DFT results

Li2InScSe3S [P1, no. 1] / PET-MAD-S 1.6 (machine-learned potential) / atomic volume 25.5 A^3/atom
Pt2Ni2CuRu3 [Fmmm], -2% biaxial strain in the (001) plane / DFT (PBEsol) / atomic volume 12.7 A^3/atom
MgPb2SnSe4 [P2/m] / MACE-MPA-0 (machine-learned potential) / atomic volume 27.3 A^3/atom
YZrZn2 [P4/mmm] / PET-MAD-S 1.6 (machine-learned potential) / atomic volume 20.4 A^3/atom
AsSeBr [P21/m] / r2SCAN+D3(BJ) / atomic volume 26.6 A^3/atom
Rb2CdZrO4 [I-4, no. 82] / DFT-LDA / atomic volume 18.8 A^3/atom
SrBi2S6 [P-31m, no. 162], -1% strain applied along the [1-100] axis / hybrid DFT (HSE06) / atomic volume 27.9 A^3/atom
Ti2InC [P63/mmc, no. 194], -2.25% strain applied along the [0001] axis / r2SCAN+SOC / atomic volume 14.8 A^3/atom
NaFePb2O6 [R3] / DFT (r2SCAN) / atomic volume 13.0 A^3/atom
Cd2SiO4 [Pbam] / OFR2 / atomic volume 10.9 A^3/atom
PbSn [R-3m, no. 166] / DFT (r2SCAN) / atomic volume 38.7 A^3/atom
ordered In0.2Al0.8P0.6As0.4 [I-4m2, no. 119] / DFT (r2SCAN) / atomic volume 22.4 A^3/atom